Computed values

formula, space group, system, theory, ħω_min of the three Br normal modes (frozen host) [meV], "Br vibrational energy ħω (middle of three modes, frozen host lattice) [meV]", energy of the highest of the three local vibrational modes of Br in a frozen host lattice [meV]
Al2Cu, "I4/mcm, No. 140", "Br at a vacancy trap on the Al sublattice, Br with 6 Al and 4 Cu neighbors", DFT-r2SCAN, 13, 16, 17